DFT results

half-Heusler TiPtGe (F-43m) (-1.6% biaxial strain in the (001) plane) was studied in PBEsol on HSE06 bands + SOC, where its isotropically averaged hole mobility (T = 300 K) equals 94.52 cm²/Vs, its μp (∥ strained plane, avg., 300 K) equals 100.6 cm²/Vs and its hole mobility perpendicular to the strained plane at 300 K equals 82.29 cm²/Vs.

Within PBEsol on HSE06 bands + SOC, TiSi3C4 (P3m1) (+2.4% uniaxial strain along [1-100]) is found to have an isotropically averaged hole mobility (T = 300 K) of 175.6 cm²/Vs, a hole mobility parallel to the applied stress at 300 K of 81.51 cm²/Vs and an average μh normal to the stress axis at 300 K of 222.6 cm²/Vs.

Within PBEsol on HSE06 bands + SOC, MgAl2GeN4 (I-42m, tetragonal) (+1.5% biaxial strain in the (100) plane) (remark: doubtful) is found to have an isotropically averaged hole mobility (T = 300 K) of 33.96 cm²/Vs, a μp (∥ strained plane, avg., 300 K) of 26.95 cm²/Vs and a hole mobility perpendicular to the strained plane at 300 K of 47.99 cm²/Vs.

SnSi3 (R3m, rhombohedral) (+0.8% biaxial strain in the (0001) plane) was studied in PBEsol on HSE06 bands + SOC (remark: doubtful: the k-mesh, or the interpolation on it, may be too coarse), where its isotropically averaged hole mobility (T = 300 K) equals 2578 cm²/Vs, its μp (∥ strained plane, avg., 300 K) equals 3491 cm²/Vs and its hole mobility perpendicular to the strained plane at 300 K equals 752.5 cm²/Vs.